Calculations on an O vacancy near the interface of a HfO2 and SiO2 bilayer on Si(001), HfO2 outermost (located 4.6 Å into the amorphous HfO2 film from interface 3, the second SiO2/HfO2 interface, bonded to 3 Hf atoms) with HISS (remark: one site in one model; includes a wider rearrangement of the stack; not converged with the cell's size; a lower structure may be missing; the same calculation in HSE06 missed its lab check) yield an effective correlation energy U (charge +1) of -0.94 eV.
Calculations on O_i at the a-SiO2/a-InGaZnO4 interface (model no. 2) (host: amorphous InGaZnO4, depth from interface 2: 4.0 Å, coordination at charge +1: 2 In + 1 Zn, at charge -2: 2 In + 1 Zn) with HISS (remark: one site in one model; the defect moves or rebonds away from this site; not converged with the cell's size; its depth differs with its charge; the same calculation in HSE06 missed its lab check) yield an effective correlation energy U (charge 0) of 1.03 eV and an effective correlation energy U (charge -1) of -0.66 eV.
With TASK, we obtain for zinc on the hafnium site near the interface of a-HfO2 on a-InGa3Zn2O8 (a-HfO2 side, 1.7 Å from interface 1, site with 6 O nearest neighbors) (remark: one site in one model; involves a charge at which the stack's own anions bond to each other; not converged with the cell's size; the same calculation in HSE06 missed its lab check) an effective correlation energy U (charge -1) of -0.75 eV.
Calculations on interstitial H in the near-interface region of the Al2O3/Al0.25Ga0.75N(0001) system (in a-Al2O3, 4.6 Å from interface 2 with the N face (000-1) of Al0.25Ga0.75N, relaxed with 1 O bond(s) at charge +1 and 2 Al bond(s) at charge -1) with TASK (remark: one site in one model; its depth differs with its charge; the same calculation in HSE06 missed its lab check) yield an effective correlation energy U (charge 0) of -3.72 eV.
With HISS, we obtain for a Ga vacancy near the interface of Al2O3 on In0.5Ga0.5As(110) (5.0 Å into the In0.5Ga0.5As from interface 1, the upper (110) face of In0.5Ga0.5As against Al2O3, at a site bonded to 4 As) (remark: one site in one model; the defect moves or rebonds away from this site; not converged with the cell's size; the same calculation in HSE06 missed its lab check) an effective correlation energy U (charge 0) of -0.15 eV and an effective correlation energy U (charge -1) of -0.45 eV.
With HISS, we obtain for missing O atom near the interface of a HfO2 film on GaN(0001) (amorphous HfO2 on GaN(000-1) (N face), interface no. 2, 1.9 Å from the interface into the HfO2, site with 2 Hf nearest neighbours) (remark: one site in one model; a nearby site is lower; a lower state of another sort isn't counted; includes a wider rearrangement of the stack; not converged with the cell's size; a lower structure may be missing; the same calculation in HSE06 missed its lab check) an effective correlation energy U (charge +1) of -0.57 eV.
With DD-PBE0, we obtain for O at an interstitial site in amorphous In-Ga-Zn oxide (In:Ga:Zn = 1:2:1 at. ratio) (at a site where it rests at charge 0 as a peroxide ion, with O bonded to In at 2.11 Å, Zn at 2.11 Å, and O bonded to Ga at 1.85 Å, In at 2.32 Å) (remark: a learned potential made the glass; not checked against measurements, and a related check on crystals missed; a single hole may be bound too weakly; one site in one model) an effective correlation energy U of -0.32 eV.
With HISS, we obtain for interstitial H near the SiO2/Ge(001) interface (5.6 Å from interface 2 in a-SiO2, bonded to 1 O for q = +1 and to 1 Si for q = -1) (remark: one site in one model; its depth differs with its charge; the same calculation in HSE06 missed its lab check) an effective correlation energy U (charge 0) of -1.91 eV.